Calculated properties

## stibioclaudetite (SbAsO3)
rSCAN results
remark: doubtful: it includes the strain energy of another functional's geometry
energy of formation: -1.4 eV per atom

## 3R-tungsten(IV) selenide
rev-vdW-DF2 results
highest zone-centre vibration of the computed cell: 297.4 cm⁻¹

## ordered Ga0.5Al0.5P in #156, O-for-P substitution (O_{P}) (next to 3 Al and 1 Ga), 1 out of 18
MACE-MPA-0 (machine-learned potential) results
substitution energy: -2.3 eV

## W3S5Te in Cm, sheet, 1 layer
HSE06@PBE results
computed smallest direct gap: 2.347 eV

## boron monoarsenide in #156, sheet, 4 layers thick
DFT (LDA) results
remark: doubtful
electron affinity: 4.4 eV

## Si2CGe in P3m1
DFT-PBEsol results
density of states within about 0.4 eV of the Fermi level: 0.238 states/eV per atom

## TaSnS2Se2 in #10, sheet, thickness 1 layer
WC results
density of states within about 0.2 eV of the Fermi level: 0.385 states/eV per atom

## zinc germanium dinitride(010) surface in #14, slab thickness = 12.7 Å
DFT (LDA) results
electron affinity: 4.6 eV